DFT results

According to PBEsol, Co at the Cu position in LaCuZnGa₂ (#119) (1 out of 5) has a density of states within about 0.4 eV of the Fermi level of 0.531 states/eV per atom, a spin polarisation near the Fermi level of -6.83 %, a net spin moment of the cell of 1.019 μB and a largest spin moment on one atom of 0.906 μB.